wurtzite AlN, native nitrogen interstitial (N$_\text{i}$), Cs geometry, charge q = -3 | HSE06 at r2SCAN's lattice | d$_{min}$(N–Al) at the defect: 1.782 Å